DFT results

At the r2SCAN level, monoclinic Ag-Al compound Ag6Al [C2/m] shows a cell length a of 8.994 Å, a lattice parameter b of 4.157 Å, a cell length c of 6.414 Å, a D_calc of 9.441 g/cm3, a mean nearest-neighbour distance of 2.819 Å and a lattice parameter β (conventional cell) of 98.51 °.

According to HSE06, tetragonal YNbO4 [I41/a] has a cell length a of 5.185 Å, a cell length c of 10.97 Å, a D_calc of 5.536 g/cm3, a mean nearest-neighbour distance of 1.940 Å and an avg. distance from Y to its 8 NNs of 2.355 Å. As measured, it has a = 5.16, c = 10.91 Å (scheelite) and a density of 5.7 g/cm³ (fergusonite, tetragonal, natural mineral).

At the PBEsol level, monoclinic Sr2CaSnTe4 (strontium calcium tin telluride) [P2/m] shows a cell length a of 7.917 Å, a lattice parameter b of 4.564 Å, a cell length c of 7.933 Å, a D_calc of 5.185 g/cm3, a mean nearest-neighbour distance of 3.204 Å and a lattice parameter β (conventional cell) of 109.4 °.

According to r2SCAN, Pb4CGe3 [P-4m2] (-3% biaxial strain in the (001) plane) has a cell length a of 4.163 Å, a cell length c of 12.74 Å, a D_calc of 7.958 g/cm3, a mean nearest-neighbour distance of 2.583 Å, a shortest C–neighbor distance in the first coordination shell of 2.416 Å and a maximum distance from C to its first-shell neighbors of 2.416 Å.